Calculated properties

DFT-PBEsol predicts that GaCu<sub>2</sub>Y<sub>2</sub> [C2/c, monoclinic] has a lowest optical phonon at the zone centre (negative if imaginary) of 83.85 cm⁻¹.

PET-OMat-S (machine-learned potential) predicts that Zr<sub>4</sub>GeSi [P4/mcc, tetragonal] has a lowest optical phonon at the zone centre (negative if imaginary) of 124.3 cm⁻¹.

DFT-PBEsol gives Ga<sub>2</sub>Ni<sub>2</sub>Ba [I4/mmm, tetragonal] a lowest optical phonon at the zone centre (negative if imaginary) of 106.7 cm⁻¹.

DFT-PBEsol predicts that Al<sub>4</sub>InPSb<sub>4</sub> [I-4, tetragonal] has a lowest optical phonon at the zone centre (negative if imaginary) of 64.80 cm⁻¹.

DFT-r2SCAN predicts that Cu<sub>2</sub>Pt<sub>2</sub>Co [R-3m, rhombohedral] has a lowest optical phonon at the zone centre (negative if imaginary) of 51.14 cm⁻¹.

DFT-PBEsol predicts that SnNiPdZr [F-43m, cubic] has a lowest optical phonon at the zone centre (negative if imaginary) of 83.51 cm⁻¹.

DFT-PBEsol predicts that CoCrTi<sub>2</sub> [P4/mmm, tetragonal] has a lowest optical phonon at the zone centre (negative if imaginary) of 160.3 cm⁻¹.

PET-OMat-S (machine-learned potential) predicts that Co<sub>2</sub>Ge<sub>3</sub>O<sub>8</sub> [C2/m, monoclinic] has a lowest optical phonon at the zone centre (negative if imaginary) of 137.5 cm⁻¹.